cubic Mo (Im-3m), S solute atom at an Mo lattice site, coherent TB on (112), | PBEsol on r²SCAN geometries (remark: not checked against measurements) | segregation energy (on the site nearest the fault plane, negative if bound) -0.194 eV | segregation energy (on the lowest site near the fault, negative if bound) -0.555 eV